Simulation summary

compound; space group; system; theory; mean Ge 3d5/2 core-level shift due to screening [eV]
ScGeSbTe4; Pnma; element: Ge; r2SCAN meta-GGA; -0.02